Calculations on a Zn atom (bonded to 4 O; 3.93 Å from the defect) at interstitial H (charge -1; as H on metal; nearest metals In at 1.7 Å, Ga at 3.1 Å, Ga at 3.5 Å, Zn at 3.7 Å and Ga at 3.7 Å) in low-density a-InGaZnO₄ model with ρ = 5.24 g·cm⁻³ with r2SCAN (remark: not checked against measurements; a learned potential made the glass; usually not the lowest form at this charge; without the cell's charged background, about 0.2 eV higher per unit of positive charge; with the core hole its sign may differ) yield a Zn 1s BE shift (initial state only) vs. mean Zn BE of the defect-free film of -0.16 eV and a Zn 1s binding energy shift in the initial-state approximation, relative to the same atom without the defect of 0.00 eV.
With optB88-vdW//r2SCAN+rVV10, we obtain for the reaction O-H* + Hf(OtBu)4 → O-Hf(OtBu)3* + tBuOH (Hf(OtBu)4 = tetrakis(tert-butoxo)hafnium) at a full inhibitor layer of acetic acid (bound by AcOH + OH* → C2H3O2* + H2O; 3.4 per nm²), less one molecule per cell, on non-crystalline SiO₂ with 4.1 surface OH groups per square nanometer (A = 1.45 nm² per cell) (remark: not checked against measurements; an unconfirmed saddle; one patch of a glass that a learned potential made; the slab has a lower form) an ETS − E(separated reactants) of -1.24 eV and an energy barrier with respect to the adsorbed state of 0.21 eV.